{"compound": "gas-phase dissociation GaCl3(OMe2) → GaCl2(OMe2) + Cl", "method": "PBE0-D3(BJ)//ωB97X-D3(BJ)", "remark": "not checked against measurements", "0 K bond dissociation energy [eV]": 4.36}
{"compound": "gas-phase dissociation SiMe(vinyl) → SiMe + C2H3", "method": "PBE0-D3(BJ)//ωB97X-D3(BJ)", "remark": "not checked against measurements", "0 K bond dissociation energy [eV]": 3.53}
{"compound": "unimolecular decomposition of CCl₂Br(g) to CClBr(g) and Cl(g)", "method": "B2GP-PLYP-D3(BJ)//ωB97X-D3(BJ)", "remark": "not checked against measurements", "0 K bond dissociation energy [eV]": 2.93}
{"compound": "gas-phase dissociation HfMeCl2 → HfMeCl + Cl", "method": "PBE0-D3(BJ)//ωB97X-D3(BJ)", "remark": "not checked against measurements", "0 K bond dissociation energy [eV]": 5.33}
{"compound": "the gas-phase dissociation AlH(NMe2)2 → Al(NMe2)2 + H", "method": "PBE0-D3(BJ)//ωB97X-D3(BJ)", "remark": "not checked against measurements", "0 K bond dissociation energy [eV]": 3.51}
{"compound": "the gas-phase dissociation IrCp(CO)(py) → Ir(CO)(py) + Cp", "system": "py: pyridine", "method": "ωB97M-V//ωB97X-D3(BJ)", "remark": "not checked against measurements", "0 K bond dissociation energy [eV]": 3.07}
{"compound": "unimolecular decomposition of ZnHCl(g) to ZnH(g) and Cl(g)", "method": "r2SCAN-D4//ωB97X-D3(BJ)", "remark": "not checked against measurements", "0 K bond dissociation energy [eV]": 4.60}
{"compound": "gas-phase dissociation SiMe3(OAc) → SiMe2(OAc) + CH3", "method": "B2GP-PLYP-D3(BJ)//ωB97X-D3(BJ)", "remark": "not checked against measurements", "0 K bond dissociation energy [eV]": 3.89}
{"compound": "gas-phase dissociation GeH2(OMe2) → GeH(OMe2) + H", "method": "ωB97M-V//ωB97X-D3(BJ)", "remark": "not checked against measurements", "0 K bond dissociation energy [eV]": 3.00}
{"compound": "gas-phase dissociation GaMe3(PMe3) → GaMe2(PMe3) + CH3", "method": "ωB97M-V//ωB97X-D3(BJ)", "remark": "not checked against measurements", "0 K bond dissociation energy [eV]": 3.27}
{"compound": "gas-phase dissociation P(OEt)3 → P(OEt)2 + OEt", "method": "ωB97M-V//ωB97X-D3(BJ)", "remark": "not checked against measurements; a structure keeps a stray imaginary mode", "0 K bond dissociation energy [eV]": 3.93}
{"compound": "unimolecular decomposition of WCl₆(g) to WCl₅(g) and Cl(g)", "method": "PBE0-D3(BJ)//ωB97X-D3(BJ)", "remark": "not checked against measurements", "0 K bond dissociation energy [eV]": 2.18}
{"compound": "gas-phase dissociation Cu(acac)(CNMe) → Cu(CNMe) + acac", "system": "CNMe: methyl isocyanide, acac: acetylacetonato", "method": "PBE0-D3(BJ)//ωB97X-D3(BJ)", "remark": "not checked against measurements", "0 K bond dissociation energy [eV]": 4.35}
{"compound": "the gas-phase dissociation ZrCp(OH)3 → ZrCp(OH)2 + OH", "method": "PBE0-D3(BJ)//ωB97X-D3(BJ)", "remark": "not checked against measurements", "0 K bond dissociation energy [eV]": 4.89}
{"compound": "gas-phase dissociation Se(NEtMe)(OH) → Se(OH) + NEtMe", "method": "r2SCAN-D4//ωB97X-D3(BJ)", "remark": "not checked against measurements", "0 K bond dissociation energy [eV]": 2.05}
{"compound": "gas-phase dissociation AlMe(O2CH) → AlMe + O2CH", "method": "B2GP-PLYP-D3(BJ)//ωB97X-D3(BJ)", "remark": "not checked against measurements", "0 K bond dissociation energy [eV]": 4.36}
{"compound": "gas-phase dissociation EtC≡CEt → CH3CH2CCCH2 + CH3", "system": "parent molecule: 3-hexyne", "method": "ωB97M-V//ωB97X-D3(BJ)", "remark": "not checked against measurements", "0 K bond dissociation energy [eV]": 3.27}
{"compound": "gas-phase dissociation PhEt → Ph + C2H5", "system": "parent molecule: ethylbenzene", "method": "ωB97M-V//ωB97X-D3(BJ)", "remark": "not checked against measurements", "0 K bond dissociation energy [eV]": 4.35}
{"compound": "unimolecular decomposition of NbO(NH₂)₂(g) to Nb(NH₂)₂(g) and O(g)", "method": "B2GP-PLYP-D3(BJ)//ωB97X-D3(BJ)", "remark": "not checked against measurements", "0 K bond dissociation energy [eV]": 8.02}
{"compound": "unimolecular decomposition of TaCl₂(g) to TaCl(g) and Cl(g)", "method": "ωB97M-V//ωB97X-D3(BJ)", "remark": "not checked against measurements; includes a large, rough spin-orbit shift; a ground state's spin is unsure", "0 K bond dissociation energy [eV]": 4.92}
{"compound": "gas-phase dissociation ZrCl3(SMe) → ZrCl3 + SMe", "method": "B2GP-PLYP-D3(BJ)//ωB97X-D3(BJ)", "remark": "not checked against measurements", "0 K bond dissociation energy [eV]": 3.68}
{"compound": "gas-phase dissociation Rh(acac)(C2H4)2 → Rh(C2H4)2 + acac", "system": "acac: acetylacetonato", "method": "PBE0-D3(BJ)//ωB97X-D3(BJ)", "remark": "not checked against measurements", "0 K bond dissociation energy [eV]": 3.62}
{"compound": "unimolecular decomposition of SnH₂(NH₃)(g) to SnH(NH₃)(g) and H(g)", "method": "PBE0-D3(BJ)//ωB97X-D3(BJ)", "remark": "not checked against measurements", "0 K bond dissociation energy [eV]": 2.65}
{"compound": "cleavage of the W(CO)₂–CO bond in gas-phase W(CO)₃", "method": "PBE0-D3(BJ)//ωB97X-D3(BJ)", "remark": "not checked against measurements", "0 K bond dissociation energy [eV]": 2.98}
{"compound": "the gas-phase dissociation GaMeEt → GaEt + CH3", "method": "B2GP-PLYP-D3(BJ)//ωB97X-D3(BJ)", "remark": "not checked against measurements", "0 K bond dissociation energy [eV]": 1.43}
{"compound": "the gas-phase dissociation RhCp(CO)(NMe3) → Rh(CO)(NMe3) + Cp", "method": "ωB97M-V//ωB97X-D3(BJ)", "remark": "not checked against measurements", "0 K bond dissociation energy [eV]": 2.97}
{"compound": "the gas-phase dissociation CF3CHF → CF3CF + H", "system": "parent molecule: 1,2,2,2-tetrafluoroethyl radical", "method": "B2GP-PLYP-D3(BJ)//ωB97X-D3(BJ)", "remark": "not checked against measurements", "0 K bond dissociation energy [eV]": 4.18}
{"compound": "gas-phase dissociation PMe2(iPr) → PMe2 + iPr", "method": "CCSD(T)//ωB97X-D3(BJ)", "remark": "not checked against measurements", "0 K bond dissociation energy [eV]": 2.95}
{"compound": "the gas-phase dissociation HfEt(NMe2) → HfEt + NMe2", "method": "ωB97M-V//ωB97X-D3(BJ)", "remark": "not checked against measurements; the spin-orbit correction may lower a closed shell slightly too much", "0 K bond dissociation energy [eV]": 3.93}
{"compound": "gas-phase dissociation GeMe2(NH2)2 → GeMe(NH2)2 + CH3", "method": "PBE0-D3(BJ)//ωB97X-D3(BJ)", "remark": "not checked against measurements", "0 K bond dissociation energy [eV]": 3.22}
{"compound": "gas-phase dissociation HfMeF3 → HfF3 + CH3", "method": "CCSD(T)//ωB97X-D3(BJ)", "remark": "not checked against measurements", "0 K bond dissociation energy [eV]": 3.41}
{"compound": "the gas-phase dissociation Zn(OtBu) → Zn + OtBu", "method": "CCSD(T)//ωB97X-D3(BJ)", "remark": "not checked against measurements", "0 K bond dissociation energy [eV]": 1.49}